Computed values

Formula	System	Theory	Remark	Thermochemical threshold energy at 0 K [eV]
gas-phase reaction e + SnCl(NH2)3 → NH2⁺ + SnCl(NH2)2 + 2e	-	CCSD(T)//ωB97X-D3(BJ)	not checked against measurements	14.29
gas-phase reaction e + FeI2(CO)3 → CO⁺ + FeI2(CO)2 + 2e	-	PBE0-D3(BJ)//ωB97X-D3(BJ)	not checked against measurements; a ground state's spin is unsure	14.41
electron-attachment-induced fragmentation of vapor-phase MoOF3 into MoOF2⁻ and neutral F	-	CCSD(T)//ωB97X-D3(BJ)	not checked against measurements; some of this molecule's thresholds have a large triples correction	2.87
gas-phase dissociative electron attachment e⁻ + Ga(CH2Ph)Cl2 → Ga(CH2Ph)Cl + Cl⁻	-	PBE0-D3(BJ)//ωB97X-D3(BJ)	not checked against measurements	0.69
gas-phase dissociative electron attachment e⁻ + SnMe2Br2 → SnMe2Br + Br⁻	-	r2SCAN-D4//ωB97X-D3(BJ)	not checked against measurements	0.12
gas-phase dissociative electron attachment e⁻ + Zn(NHtBu)2 → Zn(NHtBu) + NHtBu⁻	-	ωB97M-V//ωB97X-D3(BJ)	not checked against measurements	2.70
gas-phase ion-pair formation e⁻ + AlEt → Al⁺ + C2H5⁻ + e⁻	-	B2GP-PLYP-D3(BJ)//ωB97X-D3(BJ)	not checked against measurements	8.92
the gas-phase dissociative electron attachment e⁻ + Ga(SH)3 → Ga(SH)2 + SH⁻	-	B2GP-PLYP-D3(BJ)//ωB97X-D3(BJ)	not checked against measurements	1.26
MoCl⁺ + O + 2e⁻ channel in electron ionization of gaseous MoOCl	-	r2SCAN-D4//ωB97X-D3(BJ)	not checked against measurements	14.60
gas-phase dissociative ionization e⁻ + ZnCl(hfac) → Zn(hfac) + Cl⁺ + 2 e⁻	hfac: hexafluoroacetylacetonato	r2SCAN-D4//ωB97X-D3(BJ)	not checked against measurements	17.44
the gas-phase dissociative ionization e⁻ + Ge(SH)3 → Ge(SH)2 + SH⁺ + 2 e⁻	-	B2GP-PLYP-D3(BJ)//ωB97X-D3(BJ)	not checked against measurements	11.62
gas-phase dissociative electron attachment e⁻ + InCl2(OtBu) → InCl2⁻ + OtBu	-	ωB97M-V//ωB97X-D3(BJ)	not checked against measurements	-0.27
gas-phase ion-pair process e⁻ + SnCl(NH2)2 → SnCl(NH2)⁺ + NH2⁻ + e⁻	-	B2GP-PLYP-D3(BJ)//ωB97X-D3(BJ)	not checked against measurements	9.47
gas-phase ion-pair formation e⁻ + GeH2(iPr) → GeH(iPr)⁺ + H⁻ + e⁻	-	PBE0-D3(BJ)//ωB97X-D3(BJ)	not checked against measurements	9.63
gas-phase ion-pair formation e⁻ + SnMe3(NHMe) → SnMe3⁻ + NHMe⁺ (rearranged) + e⁻	-	B2GP-PLYP-D3(BJ)//ωB97X-D3(BJ)	not checked against measurements	7.36
gas-phase dissociative ionization e⁻ + Nb(NtBu)Br2 → NbBr2 + NtBu⁺ (rearranged) + 2 e⁻	-	r2SCAN-D4//ωB97X-D3(BJ)	not checked against measurements	11.22